HSE06+D3(BJ) gives Ti$_2$HfS$_3$Se$_3$ (space group P3m1) (remark: doubtful: it includes the strain energy of another functional's geometry) a formation energy per atom of -1.49 eV atom⁻¹.